Q: What does r²SCAN+D3(BJ) give for Cl substituting for Se (next to 3 Ta) in TaMoSe4 [P-6m2] (1 in 16)?
A: The unit cell dimension a is 3.365 Å, the c lattice constant is 12.96 Å, the average of the 3 shortest interatomic distances from the doping site is 2.578 Å and the lattice volume change on a per-atom basis is -0.661 %.

Task: estimate the DFT-PBEsol result for Si substituting for N (next to 4 In and 2 Y) in YIn3N4 [Pm-3m] (1 in 16).
Answer: DOS within ~0.4 eV of E_F 0.183 states/eV per atom

Q: What does DFT-PBEsol give for a neutral Si vacancy (site 1 of 2) in GeSi3O8 [Immm] (48-atom cell)?
A: The average nearest-neighbor outward relaxation at the defect site is 0.126 Å and the displacement d_max of the most displaced host atom is 0.210 Å.

Q: What does DFT (LDA) give for a neutral missing tin atom in orthorhombic ordered Sn0.5Si0.5O2 [Cmmm, no. 65] (under +1.5% of biaxial strain in the (001) plane ({001} on the underlying tetragonal axes), 24-atom cell, from the pure elements) (remark: doubtful: it includes the strain energy of another functional's geometry)?
A: The energy of formation is 9.42 eV.